Simulation summary

pristine (001) facet of m-HfO2, surface Hf atom (bonded to 6 O, and to Cl of the adsorbate; 1.1 Å below the adsorbate-free surface's top heavy atom) beside intact adsorbed HfCl4, θ = 0.95 nm⁻² by HSE06 ΔSCF on r²SCAN+rVV10 geometries (remark: its lab check passed, but had no case like this; the surface is metastable, as it has a lower form; partly dissociated, with a bond stretched by over 18%; its calibration, in a metal, may not carry over; a bond of the surface opens; less sure for a transition metal in a compound) => core-level Hf 4f7/2 binding energy (from the vacuum level of the adsorbate-free surface, calibrated to one measured line) 22.26 eV